First-principles data

When the P + Pd system (two neutral atoms in free space) (lowest electronic state identified) is calculated with scalar-relativistic r2SCAN, the energy of the next electron configuration found above the lowest (0.9 Å apart) is 0.67 eV, the energy of the next electron configuration found above the lowest (1.2 Å apart) is 0.80 eV, the energy of the next electron configuration found above the lowest (1.3 Å apart) is 0.44 eV, the energy of the next electron configuration found above the lowest (1.4 Å apart) is 0.21 eV, the energy of the next electron configuration found above the lowest (1.5 Å apart) is 0.09 eV and the energy of the next electron configuration found above the lowest (1.6 Å apart) is 0.04 eV.
We ran scalar-relativistic r2SCAN on the Sc + W system (two neutral atoms in free space) (lowest electronic state identified) and found that its energy of the next electron configuration found above the lowest (0.9 Å apart) is 0.40 eV, its energy of the next electron configuration found above the lowest (1.1 Å apart) is 0.52 eV, its energy of the next electron configuration found above the lowest (1.2 Å apart) is 0.37 eV, its energy of the next electron configuration found above the lowest (1.4 Å apart) is 0.94 eV, its energy of the next electron configuration found above the lowest (1.5 Å apart) is 0.28 eV and its energy of the next electron configuration found above the lowest (1.6 Å apart) is 0.28 eV.
When the Cr + Ni system (two neutral atoms in free space) (lowest electronic state identified) is calculated with scalar-relativistic r2SCAN, the energy of the next electron configuration found above the lowest (1.5 Å apart) is 0.26 eV, the energy of the next electron configuration found above the lowest (1.6 Å apart) is 0.20 eV, the energy of the next electron configuration found above the lowest (1.8 Å apart) is 0.07 eV and the energy of the next electron configuration found above the lowest (2 Å apart) is 0.01 eV.
We ran scalar-relativistic r2SCAN on the Cr + Co system (two neutral atoms in free space) (lowest electronic state identified) and found that its energy of the next electron configuration found above the lowest (0.8 Å apart) is 0.03 eV, its energy of the next electron configuration found above the lowest (0.9 Å apart) is 0.29 eV, its energy of the next electron configuration found above the lowest (1 Å apart) is 0.12 eV, its energy of the next electron configuration found above the lowest (1.1 Å apart) is 0.09 eV, its energy of the next electron configuration found above the lowest (1.2 Å apart) is 0.28 eV and its energy of the next electron configuration found above the lowest (1.3 Å apart) is 0.30 eV.
We ran scalar-relativistic r2SCAN on an isolated pair of neutral Cr and Rh atoms (lowest electronic state found) and found that its energy of the next electron configuration found above the lowest (0.45 Å apart) is 0.53 eV, its energy of the next electron configuration found above the lowest (0.5 Å apart) is 0.38 eV, its energy of the next electron configuration found above the lowest (0.6 Å apart) is 0.36 eV, its energy of the next electron configuration found above the lowest (0.7 Å apart) is 0.26 eV, its energy of the next electron configuration found above the lowest (0.8 Å apart) is 0.14 eV and its energy of the next electron configuration found above the lowest (0.9 Å apart) is 0.18 eV.
We ran scalar-relativistic r2SCAN on the Zr + Hg system (two neutral atoms in free space) (lowest electronic state identified) and found that its energy of the next electron configuration found above the lowest (0.9 Å apart) is 0.04 eV, its energy of the next electron configuration found above the lowest (1 Å apart) is 0.02 eV, its energy of the next electron configuration found above the lowest (1.1 Å apart) is 0.18 eV, its energy of the next electron configuration found above the lowest (1.2 Å apart) is 0.20 eV, its energy of the next electron configuration found above the lowest (1.3 Å apart) is 0.11 eV and its energy of the next electron configuration found above the lowest (1.4 Å apart) is 0.07 eV.
We ran scalar-relativistic r2SCAN on an isolated pair of neutral Co and Sn atoms (lowest electronic state found) and found that its energy of the next electron configuration found above the lowest (1.8 Å apart) is 0.64 eV, its energy of the next electron configuration found above the lowest (2 Å apart) is 0.60 eV and its energy of the next electron configuration found above the lowest (2.2 Å apart) is 0.41 eV.
We ran scalar-relativistic r2SCAN on the Li + Pd system (two neutral atoms in free space) (lowest electronic state identified) and found that its energy of the next electron configuration found above the lowest (0.1 Å apart) is 0.35 eV, its energy of the next electron configuration found above the lowest (0.125 Å apart) is 0.41 eV, its energy of the next electron configuration found above the lowest (0.15 Å apart) is 0.44 eV, its energy of the next electron configuration found above the lowest (0.2 Å apart) is 0.50 eV and its energy of the next electron configuration found above the lowest (0.25 Å apart) is 0.75 eV.